Calculated properties

| Formula | Space group | Case | Method | E_vac − E_CBM [eV] |
|---|---|---|---|---|
| ordered GeSe₀.₂₅Te₀.₇₅(010) | P2/c | 16.5 Å thick | PBEsol | 4.0 |
| Pb₂SnS₃(010) | Pmmn | 6.2 Å thick | HISS | 3.4 |